Calculated properties

Q: What does r2SCAN+rVV10 shifted to the HSE06 gap give for Gd4Se3S4 in C2/m?
A: The refractive index for 589 nm light polarised parallel to the b-axis is 2.66, the RI at 589 nm (50° from the c axis) is 2.72 and the RI at 589 nm (vibration direction 34° from a) is 2.73.

Q: What does r²SCAN give for TiCo₃Ga₂ in P3̄m1?
A: The elastic constant C11 is 328 GPa, the elastic constant C12 is 110 GPa, the elastic constant C13 is 91.8 GPa, the elastic constant C33 is 342 GPa, the elastic constant C44 is 89.9 GPa and the elastic constant C14 is 22.9 GPa.